Computed values

HSE06 gives a Mn(Hf) center in monoclinic hafnium oxide in P2_1/c (charge -1, spin 2, about C1 symmetry, nucleus: O with 3 Hf at 2.06 to 2.11 Å, 2.72 Å from the atom with the most spin) a ¹⁷O Fermi contact term of -2.16 MHz, an anisotropic ¹⁷O hyperfine coupling constant b (A∥ = a + 2b) of -1.02 MHz, a ¹⁷O CQ of 2.05 MHz, a quadrupole asymmetry parameter of 0.31, a Voronoi spin population of the atom of 0.015 electrons and a s-orbital spin population in the atom's PAW sphere of 0.001 electrons.

PBEsol on HSE06 geometries predicts that As on Si's site next to C on O's site in alpha-quartz SiO2 in P3221 (charge 0, spin 1/2, about C1 symmetry, nucleus: O with 1 C at 1.35 Å and 1 Si at 1.64 Å, 1.35 Å from the atom with the most spin) has a ¹⁷O Fermi contact term of -21.7 MHz, an anisotropic ¹⁷O hyperfine coupling constant b (A∥ = a + 2b) of -21.0 MHz, a ¹⁷O CQ of -9.12 MHz and a Voronoi spin population of the atom of 0.126 electrons.